Computed values

r²SCAN+D3(BJ) gives BiSb₃P₄Te₄ (P1) an average volume per atom of 32 A^3/atom.

GGA-PBEsol predicts that MgIn₂ (P6̄2m) has a ħω_p (directional average) of 8.609 eV, an ωp (basal plane) of 8.611 eV, an intraband plasma energy for polarisation parallel to the c axis of 8.605 eV, a (ρλ)_avg over directions of 8.448 10⁻¹⁶ Ω m², a ρλ figure of merit for basal-plane transport of 8.671 10⁻¹⁶ Ω m² and a ρλ along the c-axis of 8.035 10⁻¹⁶ Ω m².

rVV10 gives TeAsCl (P63mc) (-2.4% uniaxial strain along [1-100]) a lowest optical phonon frequency at Γ (imaginary shown as negative) of 26.41 1/cm.

OFR2 gives C₂GeSi (P3m1) (remark: doubtful: it includes the strain energy of another functional's geometry) an E_form of 0.6 eV atom⁻¹.

r²SCAN gives AlLaSn (P6₃/mmc) a ħω_p (directional average) of 2.053 eV, an ωp (basal plane) of 2.279 eV, an intraband plasma energy for polarisation parallel to the c axis of 1.501 eV, a (ρλ)_avg over directions of 63.17 10⁻¹⁶ Ω m², a ρλ figure of merit for basal-plane transport of 52.58 10⁻¹⁶ Ω m² and a ρλ along the c-axis of 105.8 10⁻¹⁶ Ω m².

HSE predicts that Sc₂SbAsO₆ (R3m) (+1.6% biaxial strain in the (10-10) plane, other dimensions held) has an average nearest-neighbor distance of 1.927 angstrom, a shortest center-to-vertex distance in the Sb coordination polyhedron of 1.989 angstrom and a longest Sb bond length in the first coordination shell of 1.989 angstrom.

vdW-DF3-opt2 gives In4C2SSe (I-4) an average volume per atom of 22 A^3/atom.

SG4 gives GaAlS₂Se (Cm) (+1% biaxial strain in the (100) plane) a strain energy of 0.996 meV per atom and an average in-plane stress (σxx + σyy)/2 (tensile > 0) of 0.820 GPa.

SevenNet-0 (machine-learned potential) gives ZrRuFePb (F4̄3m) (on the lattice of ZrRuFeSn) a lowest optical phonon frequency at Γ (imaginary shown as negative) of 88.44 1/cm.

MEAM (force field) gives VPt (P4/mmm) (+4.5% biaxial strain in the (100) plane) (remark: without LO-TO splitting) an ω_max(Γ) of 431 1/cm.

PET-OMAD-S (machine-learned potential) gives Sr₂AuSb (P4/mmm) (remark: without LO-TO splitting) an ω_max(Γ) of 151 1/cm.

GGA-PBEsol predicts that MgZr₃ (I4/mmm) (+0.75% biaxial strain in the (001) plane) (remark: without LO-TO splitting) has an ω_max(Γ) of 265 1/cm.